Simulation summary

formula  symmetry  system  functional  remark  ⁴⁷Ti anisotropic hyperfine coupling b (A∥ = a + 2b) [MHz]
tetragonal STO  I4/mcm  titanium-site molybdenum (MoTi), charge -1, spin 3/2, about C4h symmetry, nucleus: Ti with 6 O at 1.88 to 1.99 Å, 3.9 Å from the atom with the most spin, mean of 6 alike  PBEsol on HSE06 geometries  hardly checked against measurements for such a metal; some of the distortion may be the host's own; the orbital term is left out, and may be large  -0.30
ferroelectric orthorhombic hafnia  -  hafnium-site titanium (TiHf), charge +2, spin 1, about C1 symmetry, nucleus: Ti with 7 O at 1.91 to 2.25 Å, part of the defect, 2.25 Å from the atom with the most spin  PBEsol on HSE06 geometries  transition-metal guests' couplings missed their lab check; a lower, rearranged state exists; the electron may be partly the host's own; the orbital term is left out, and may be large  0.03